Formula  Symmetry  Case  Functional  Remark  Result  measured
Ru2FeV  Fm-3m  -  PET-OMat-S (machine-learned potential)  -  longitudinal sound speed in the polycrystalline material 5.932 km/s; polycrystalline transverse sound velocity 3.180 km/s; elastic-constant Debye temperature TD 444.8 K  -
Mn2CoNiGe2  P-6m2  biaxially strained by -0.5% in the (0001) plane  PBEsol  -  net spin moment 0.90 μB/atom  -
Sc3C2Br  P-3m1  -  GW (G0W0 from PBE)  -  theoretical energy band gap 0.96 eV  -
Ti3MoSi3Ge  Pm  biaxially strained by -1% in the (001) plane  PET-MAD-S 1.6 (machine-learned potential)  -  energy difference ΔE with respect to the unstrained lattice 1.965 meV/atom; avg. in-plane stress (+ = tension) -2.092 GPa  -
LaSbTe  P4/nmm  -  PBE  -  formation energy per atom -1.28 eV/atom  -
CoAg2Al3  P3m1  -3% strain along the [1-100] axis, no transverse cell relaxation  PBE  -  theoretical energy band gap 0.00 eV  -
AlNbO4  Imm2  +1% biaxial strain in the (001) plane  PBE  -  energy difference ΔE with respect to the unstrained lattice 1.121 meV/atom; avg. in-plane stress (+ = tension) 1.093 GPa  -
tetragonal LiH2N  -  +2.25% [001]/[110] shear strain  PBEsol  doubtful  harmonic mean of the directional hole effective masses 4.073 m_0  -
ordered W0.25Mo0.75N  C2/m  -  PET-OMAD-S (machine-learned potential)  without LO-TO splitting  highest Γ-point phonon frequency 630 cm^-1  -
CdZrO2Br2  P4mm  -  r2SCAN+rVV10  -  volume per atom 18.9 A^3/atom  -
CuAlSSe  Cc  -  PBEsol  -  volume per atom 19.7 A^3/atom  -
α-aluminum  -  relaxed from fcc  EAM (force field)  -  arithmetic mean of the Voigt and Reuss shear moduli 25.65 GPa; isotropic Young's modulus in the Voigt–Reuss–Hill (VRH) scheme 69.05 GPa; ΔE vs. HCP -1.16 meV/atom  shear modulus 25 GPa (fcc, 298 K), Young's modulus 69 GPa (293 K)
LaYLuScO6  R3  -  LDA (VWN)  -  harmonic mean of the directional hole effective masses 1.309 m_0  -
NbRuO4  Cmmm  biaxially strained by +0.5% in the (010) plane  PET-MAD-S 1.6 (machine-learned potential)  -  volume per atom 11.2 A^3/atom  -
wurtzite zinc telluride  -  under uniaxial strain of -2% in the [0001] direction  PBEsol  -  lowest q = 0 optical phonon frequency ν_opt (minus sign if imaginary) 36.84 cm^-1  -
LaYAl2O6  P-3m1  -  PBE  -  cell parameter a 3.608 Å; c 11.41 Å; volumetric mass density 4.876 g cm⁻³; mean nearest-neighbour distance 1.959 Å  -